Simulation summary

Calculations on LaFAt2 (R3m) with rev-vdW-DF2 yield a computed band gap of 1.99 eV.

Calculations on EuMgAl3 (I-4m2) with HISS yield a computed band gap of 0.00 eV.

With HSE06, we obtain for GaBiS4 (Cmmm) a computed band gap of 0.00 eV.

Calculations on Pb2Sn2HgS5 (Cm) (62% unlike-species pairs, Cm ordering) with r2SCAN yield a computed band gap of 0.79 eV.